According to the Bethe-Salpeter equation (on r²SCAN's bands), Mg2HfTiO6 (space group R3) has a BSE binding energy of the lowest singlet exciton of 1.394 eV, a splitting between the lowest singlet and the lowest bright exciton of 63 meV, a total oscillator strength of the first bright excitonic transition of 0.28 per nm³, a polarization-maximized oscillator strength of the lowest bright excitonic transition of 0.4 per nm³ and an exciton singlet–triplet splitting of 247.5 meV.

According to r²SCAN+U+rVV10, MnSe2O5 (space group C2/c) has a formation energy of -1.2 eV/atom.

At the r²SCAN+rVV10 level, KSbS3 (space group C2/c, #15) shows a net spin moment of 0.0 μ_B/atom.

According to HSE06, beta-K2Hg3Ge2S8 has a theoretical band gap E_g of 2.3 eV. In experiments on it, the band gap is 2.7 eV (monoclinic).